Simulation summary

monoclinic Ti4S4SeTe3 (No. 6) (lattice parameters set to Mo4S4SeTe3 values) was studied in HSE06, where its computed E_gap equals 0.00 eV.
rutile TiO2 (P42/mnm) (+1% uniaxial strain along [001]) was studied in GW (G₀W₀@LDA), where its computed E_gap equals 3.15 eV. In experiments on unstrained TiO2 (rutile, P42/mnm), the band gap is 3.05 eV (298 K).
Within r²SCAN, cubic perovskite barium titanate (uniaxially strained by +1% along [110]) is found to have a computed E_gap of 2.13 eV. Measurements on unstrained BaTiO3 (Pm-3m) find a band gap of 3.41 eV (thermal gap from high-temperature equilibrium conductivity (above 600 C), conductivity minimum vs PO2).
Within r²SCAN, orthorhombic Nb3C2 (No. 62) is found to have a computed E_gap of 0.00 eV.
Within HSE06@PBE, SnO2 (P6422) is found to have a computed E_gap of 3.66 eV. When SnO2 (phase not stated) is measured, the band gap is 3.5 eV (before swift heavy ion irradiation).
Within HSE06, wolframite-type scandium tantalate (No. 13) (-3% equibiaxial strain in (001)) is found to have a computed E_gap of 5.81 eV.
Within PBE, hexagonal TiGeC2 (No. 186) is found to have a computed E_gap of 1.35 eV.
TaNbAs2 (Imm2) was studied in LDA, where its computed E_gap equals 0.00 eV.
AlCu (P4/mmm) was studied in PBE+D3, where its computed E_gap equals 0.00 eV. As measured, AlCu (C2/m) has a band gap of 0 eV (metallic, no gap).
rhombohedral In2Ga2AsP3 (No. 160) was studied in PBE (remark: doubtful: the gap is so narrow that the bands may be crossed or inverted), where its computed E_gap equals 0.04 eV.
Within PBE+rVV10L, trigonal ordered ZnSe0.5Te0.5 (No. 156) is found to have a computed E_gap of 0.43 eV. Experiment gives ZnSe0.5Te0.5 (alloy, F-43m) a band gap of 2.12 eV.
Within HSE06, wurtzite GaAs (P63mc) (+1.2% uniaxial strain along [11-20]) is found to have a computed E_gap of 0.85 eV. In the lab, unstrained GaAs (F-43m) shows a band gap of 1.35 eV (direct).
Within PBEsol, monoclinic In2Hf2O7 (No. 12) (lattice parameters set to In2Ge2O7 values) (remark: doubtful) is found to have a computed E_gap of 2.20 eV.
hexagonal AlB3N4 (No. 187) (P = 8 GPa) was studied in GW (G₀W₀@PBE), where its computed E_gap equals 4.75 eV.
Within HSE06@PBE, monoclinic ordered Ge0.5Si0.5O2 (No. 12) (P = 6 GPa) is found to have a computed E_gap of 5.27 eV.
NaNbO3 (R3m) was studied in GW (G₀W₀@PBE), where its computed E_gap equals 3.71 eV. When NaNbO3 (perovskite, Pbcm) is measured, the band gap is 3.3 eV.
Within PBE, monoclinic In6Al2N7As (No. 8) (sheared by +1.12% between the [001] and [010] axes) is found to have a computed E_gap of 0.00 eV.
Zn7Se2Te5 (R3m) was studied in vdW-DF-cx, where its computed E_gap equals 0.44 eV.
rhombohedral ordered Sn0.9Si0.1 (No. 160) was studied in PBE, where its computed E_gap equals 0.00 eV.
trigonal BaCd2CTe (No. 156) was studied in HSEsol, where its computed E_gap equals 0.52 eV.
Within PBE, SrZrPd4Si4 (P4mm) is found to have a computed E_gap of 0.00 eV.
Within HSE06, rhombohedral NaAuC2N2 (No. 148) (P = 10 GPa) is found to have a computed E_gap of 0.74 eV.
rhombohedral ordered In0.5Al0.5N (No. 160) was studied in PBE0, where its computed E_gap equals 2.17 eV. Experiment gives In0.5Al0.5N (alloy, wurtzite, P63mc) an optical gap of 2.56 eV (film, sputtered on sapphire, degenerate n-type 10^20-10^21 cm-3, Burstein-Moss shifted).
Within PBE, trigonal Ca2AsBr (No. 156) (lattice parameters set to Cd2AsBr values) is found to have a computed E_gap of 0.65 eV.
Within r²SCAN, orthorhombic YScAl2N4 (No. 25) (Pmm2 chemical order, 46% hetero-pairs) is found to have a computed E_gap of 1.23 eV.
cubic GeF2 (germanium difluoride) (No. 225) was studied in GW (G₀W₀@PBE), where its computed E_gap equals 5.39 eV.
trigonal SnSi2Ge3 (No. 156) was studied in revPBE, where its computed E_gap equals 0.00 eV.
A sheet of Sn4S5Se3 (-0.5% uniaxial strain in its plane, at right angles to a shortest lattice vector) was studied in LDA, where its computed E_gap equals 0.88 eV.
Within PBE+D3, orthorhombic BaSnO3 (barium stannate) (No. 74) (uniaxially strained by +1.6% along [001]) is found to have a computed E_gap of 0.86 eV. Experiment gives unstrained BaSnO3 (Pm-3m) a band gap of 3.0 eV.
rhombohedral Mg2TiSiO6 (No. 146) (P = 9 GPa) was studied in GW (G₀W₀@PBE), where its computed E_gap equals 5.91 eV.
Within LDA, trigonal Mo3S4Se2 (No. 156) is found to have a computed E_gap of 0.00 eV.
Within HSE06, zinc-blende BP (F-43m) is found to have a computed E_gap of 1.96 eV. Measurements on BP (F-43m) find a band gap of 2.0 eV (zinc blende).